First-principles data

Task: estimate the rev-vdW-DF2//r²SCAN+rVV10 result for the reaction Zr(HCOO)* + F* + HCOOH(g) → Zr(HCOO)2* + HF(g) at a top Zr atom (originally bonded to 6 F) on (100) face of β-ZrF₄ (surface unit cell of 1.54 nm²) (remark: not checked against measurements).
Answer: ΔE of ligand uptake 0.05 eV